DFT results

Task: estimate the DFT-r2SCAN result for the (001) CdCu2GeSe3S surface (Cm, No. 8).
Answer: surface energy 0.3 J/m^2

Task: estimate the DFT-r2SCAN result for ScRh3Ge2 (P63/mmc).
Answer: elongation of the equilibrium morphology 1, flatness of the equilibrium crystal habit 1.14, Wulff area ratio A_{hkl}/A_total for the dominant form 37 %, weighted surface energy γ̄ (Wulff shape) 1.76 J/m^2, formation energy ΔEf for a 5 nm crystallite -0.632 eV/atom and ECS sphericity 0.97

Q: What does the study of doping limits (r²SCAN, against HSE06's band edges) give for Al2Ca5Sb6 (Pbam, No. 55)?
A: The n-type Fermi-level pinning position below the conduction band edge is -0.33 eV and the p-type doping limit relative to the valence band maximum is -0.54 eV.

Q: What does DFT-r2SCAN give for the (114) D023 Al3Zr surface (I4/mmm, No. 139)?
A: The energy of fluorine adsorption with the regularized-restored SCAN (r²SCAN) functional is -1.896 eV.